Simulation summary

r2SCAN meta-GGA predicts that Ag4In [I4/m] has a mean Ag Bader volume of 18.1 Å^3 and a mean In Bader volume of 18.3 Å^3. r2SCAN meta-GGA predicts that Sc4Ir2Ag [R-3m] has a mean Sc Bader volume of 11.5 Å^3, a mean Ir Bader volume of 34.0 Å^3 and a mean Ag Bader volume of 21.3 Å^3. r2SCAN+rVV10 predicts that Ba4PdN [C2/m] has a mean Ba Bader volume of 44.3 Å^3, a mean Pd Bader volume of 41.1 Å^3 and a mean N Bader volume of 21.1 Å^3. r2SCAN+rVV10 gives RbNaHgI4 [P21/m] a mean Rb Bader volume of 30.6 Å^3, a mean Na Bader volume of 11.3 Å^3, a mean Hg Bader volume of 26.6 Å^3 and a mean I Bader volume of 53.8 Å^3. r2SCAN meta-GGA gives FePdAs [P21/m] a mean Fe Bader volume of 10.6 Å^3, a mean Pd Bader volume of 16.6 Å^3 and a mean As Bader volume of 16.7 Å^3. r2SCAN+rVV10 predicts that Cs3Ca2MgCl9 [P-3m1] has a mean Cs Bader volume of 37.2 Å^3, a mean Ca Bader volume of 12.6 Å^3, a mean Mg Bader volume of 5.5 Å^3 and a mean Cl Bader volume of 32.4 Å^3. r2SCAN meta-GGA predicts that MoCrB [Pmma] has a mean Mo Bader volume of 13.2 Å^3, a mean Cr Bader volume of 9.8 Å^3 and a mean B Bader volume of 9.1 Å^3. r2SCAN meta-GGA gives Ti4Au2CN [P-3m1] a mean Ti Bader volume of 9.4 Å^3, a mean Au Bader volume of 23.4 Å^3, a mean C Bader volume of 12.8 Å^3 and a mean N Bader volume of 11.5 Å^3. r2SCAN+rVV10 gives Ba3N2 [P-3m1] a mean Ba Bader volume of 35.0 Å^3 and a mean N Bader volume of 19.9 Å^3. r2SCAN+rVV10 predicts that C6H10Br4FeN2 [P21/m] has a mean N Bader volume of 13.6 Å^3, a mean H Bader volume of 5.6 Å^3, a mean Fe Bader volume of 12.6 Å^3, a mean C Bader volume of 9.1 Å^3 and a mean Br Bader volume of 38.2 Å^3. r2SCAN meta-GGA predicts that Cu2O [Pn-3m] has a mean Cu Bader volume of 13.9 Å^3 and a mean O Bader volume of 10.5 Å^3. r2SCAN+rVV10 predicts that InSn2Se3 [Immm] has a mean In Bader volume of 21.8 Å^3, a mean Sn Bader volume of 23.1 Å^3 and a mean Se Bader volume of 29.7 Å^3.